Task: estimate the r²SCAN+U result for Na2Fe2GeO6 (No. 78).
Answer: strain at the best match to sapphire(0001) that keeps its symmetry 0.30 %, smallest cell that fits sapphire(0001) within 2% 30 Å², strain at the best simple match to Si(001) that keeps its symmetry 0.3 % and strain at the best simple match to sapphire(0001) 0.30 %